{"formula": "Bi₂SSeTe", "case": "nanosheet", "xc": "PBE+D3(BJ)", "lowest q = 0 optical phonon frequency ν_opt (minus sign if imaginary) [cm^-1]": 42.69}